DFT results

* ordered In0.5Ga0.5Al2BiSb2 [Cm, no. 8]: PET-OMAD-S (machine-learned potential) volume per atom 31 Å^3/atom
* Al2InAg3Se6 [I-4, no. 82], at p = 6 GPa: PBEsol calculated smallest direct gap 0.869 eV
* Cu3Sn2CaO6 [P4mm, no. 99]: MN15-L calculated bandgap 0.0 eV
* ordered Cd0.75Zn0.25Se0.625Te0.375 [P3m1, no. 156]: PET-MAD-S 1.6 (machine-learned potential) bulk modulus 45 GPa
* AlB4Sb3As2 [R3m, no. 160]: HSE06 (remark: doubtful: it includes the strain energy of another functional's geometry) formation enthalpy 0.3 eV/atom
* GaRu2La [Cmcm, no. 63]: PET-MAD-S 1.6 (machine-learned potential) (remark: doubtful: it relaxed to a cell whose proportions differ from the given one's by over 8%; without LO-TO splitting) highest phonon wavenumber at q = 0 (without LO–TO splitting) 282 cm-1
* ordered In0.2Sc0.8N [I4/m, no. 87], +1.5% biaxial (001) strain at constant perpendicular cell length: r2SCAN hole effective mass mh* harmonically averaged over directions 0.448 m_e, strain energy Es 7.175 meV atom⁻¹, mean in-plane stress σ∥ (positive = tensile) 6.714 GPa
* TiGe [P213, no. 198]: HSE06 calculated bandgap 0.0 eV